First-principles data

rhombohedral BN (-1% uniaxial strain along [11-20]) was studied in LDA, where its energy relative to the unstrained structure equals 2.434 meV atom⁻¹ and its uniaxial stress σ (positive in tension) equals -8.887 GPa.
Hf3ZrTa2Nb2Ge4 (C2) was studied in PBEsol, where its formation energy equals -0.67 eV atom⁻¹.